Calculated properties

Formula & Symmetry & Case & Method & Remark & Result \\
\hline
Ga$_3$Sc$_2$In$_2$N$_7$ & #139 & - & r2SCAN meta-GGA & - & harmonic average of the effective mass of holes over crystal directions 0.479 m0 \\
C2H6Cd & P21/c & at 1 GPa & HSE06+D3 & - & theoretical energy band gap 4.92 eV \\
TiNiAl6 & C2/m & C2/m order with 50% unlike pairs & MACE-MPA-0 (machine-learned potential) & doubtful: it relaxed to a cell whose proportions differ from the given one's by over 8% & average volume per atom 14.9 Å³ per atom \\
Ta4HfW5 & P4/mmm & - & WC & - & average DOS within approximately ±0.2 eV of the Fermi level 0.895 states/eV per atom \\
V$_4$ZrC$_4$ & #87 & - & r2SCAN meta-GGA & - & average volume per atom 10.7 Å³ per atom \\
Hf$_8$Zn & #139 & - & DFT (PBEsol) & - & average DOS within approximately ±0.2 eV of the Fermi level 1.029 states/eV per atom \\
Y$_3$Ru$_2$Sn & #123 & - & HSE06 hybrid DFT & - & theoretical energy band gap 0.00 eV \\
2H-copper(I) aluminate & #194 & +0.8% strain applied along the [11-20] axis & GW (G0W0@PBEsol) & - & theoretical direct band gap 3.162 eV \\